DFT results

With rSCAN, we obtain for ZnCs2ClI3 in Immm (fixed Cs2CdClI3 cell) a hole mass (harmonic mean over directions) of 3.822 m_e.

Calculations on AuLi3I4 in Amm2 with vdW-DF3-opt1 yield a hole mass (harmonic mean over directions) of 0.666 m_e.

Calculations on LiAlSe2 in I-42d with DFT-LDA yield a hole mass (harmonic mean over directions) of 0.518 m_e.

With r²SCAN, we obtain for 8H-ZnS a hole mass (harmonic mean over directions) of 0.439 m_e. Experimentally, ZnS (phase not stated) has a hole mass of 0.59 m_e.